Within r²SCAN+rVV10, tricarbonyl(trimethylenemethane)ruthenium adsorbed on a full inhibitor layer of phenol (bound by phenol → C6H5O* + ½ H2; 5.6 per nm²), less one molecule per cell, on pristine TiN(100) (surface cell area 1.78 nm²) is found to have a shortest distance from the molecule's C to an inhibitor's H of 2.76 Å, a height of the precursor's Ru above the undisturbed layer's top heavy atom of 3.8 Å and a net Bader charge of the adsorbed molecule of -0.02 e.